formula & space group & method & remark & heat of formation [eV atom⁻¹] \\
\hline
K2CdGeSe4 & I-42m & MACE-MPA-0 (machine-learned potential) & - & -0.8 \\
PbSnS2 & C2/m & PBEsol & doubtful: it relaxed to a cell whose proportions differ from the given one's by over 8% & -0.5 \\
IrBaGeO$_6$ & P312, #149 & HSE06 & not the ground state; doubtful: it includes the strain energy of another functional's geometry & -1.5 \\
InAg$_2$Au$_3$ & Pmmn, #59 & r2SCAN & - & -0.1 \\
Au$_5$ScY$_4$ & P4/mmm, #123 & SevenNet-l3i5 (machine-learned potential) & - & -0.9 \\
Mg2Ag2In & P4/mbm & BLYP & doubtful: it includes the strain energy of another functional's geometry & -0.2 \\
MgScGa & P63/mmc & r2SCAN+SOC & - & -0.5 \\
Cs6K4AgAuBi4 & C2/m & PET-MAD-S 1.6 (machine-learned potential) & - & -0.5 \\